N12 run on CeNiB4 in I4/mmm, neutral vacancy on the cerium sublattice (V_Ce) (21-fold site), 24-atom cell, from the pure elements (remark: doubtful: it includes the strain energy of another functional's geometry) finished: defect formation energy = 5.87 eV